Formula; Symmetry; System; Method; Remark; Result
In2AlPAs2; I-4m2; -; HSE06; -; calculated smallest direct gap 1.438 eV
ordered Ge0.75Si0.25; C2; -; HSE06; -; "calculated widest gap in the density of states around E_F 1.157 eV; calculated HOMO-LUMO gap 1.157 eV"
ordered Ba0.5Ca0.5O; P4/mmm; -; PBEsol; -; "VRH shear modulus G 48.67 GPa; Hill Young's modulus E_H 123.6 GPa; alloy formation enthalpy from the Fm-3m parent compounds BaO and CaO 188.5 meV per atom; ν (Hill average) 0.270; longitudinal wave speed c_L in a polycrystal 5.595 km s⁻¹; aggregate shear-wave velocity V_S 3.141 km s⁻¹"
Ge2Si5; C2/m; (001) face, H-capped slab of thickness 17.6 Å; LAK; doubtful: it includes the strain energy of another functional's geometry; surface energy γ relative to the bulk crystal and gas-phase H2 0.062 J/m^2
molybdenum digermanide; P6_222; (0001) face, film thickness 13.5 Å; HSE06; doubtful: it includes the strain energy of another functional's geometry; γ_surf 1.61 J/m^2
Sc4HfAl2; R-3m; -; SOGGA; doubtful: it includes the strain energy of another functional's geometry; formation enthalpy -0.21 eV per atom
InSn2; I4/mmm; -; WC; -; formation enthalpy 0.00 eV per atom
4Hb-tantalum(IV) sulfide; P6_3/mmc; point defect Br_S (site 1 of 2), sublattice concentration 1/24; rVV10; -; DOS within ~0.4 eV of E_F 0.569 states/eV per atom